{"compound": "monoclinic HfO2", "space_group": "P21/c", "system": "Ta on Hf's site next to Y on Hf's site, charge +1, spin 1/2, about C1 symmetry, nucleus: Hf with 7 O at 2.03 to 2.29 Å, 2.14 Å from the atom with the most spin", "method": "DFT-HSE06", "remark": "the isotropic part lacks core polarization", "Hf-177 isotropic HFCC [MHz]": -17.8, "¹⁷⁷Hf anisotropic hyperfine parameter b (A∥ = a + 2b) [MHz]": -0.80}